Simulation summary

A F_C-Be_Si pair in 4H-carborundum (4H polytype, charge 0, spin 1/2, on the hexagonal site of Si and the quasi-cubic site of C, about C1 symmetry, nucleus: Si with 4 C at 1.87 to 1.89 Å, 2.92 Å from the atom with the most spin) was studied in HSE (remark: this charge is never the stable one; the isotropic part lacks core polarization), where its principal ²⁹Si hyperfine value (smallest in size) equals -39.9 MHz, its principal ²⁹Si hyperfine value (middle in size) equals -41.3 MHz and its principal ²⁹Si hyperfine value (largest in size) equals -46.9 MHz.